With DFT (PBEsol), we obtain for Y2Cr2CoAl (C2/m) an average distance from Cr to its 12 nearest neighbors of 2.819 angstrom and an average distance from Co to its 12 nearest neighbors of 2.815 angstrom.

Calculations on W2Cr3Sc (Cm) with r2SCAN meta-GGA yield an average distance from Cr to its 12 nearest neighbors of 2.750 angstrom and an average distance from W to its 12 nearest neighbors of 2.765 angstrom.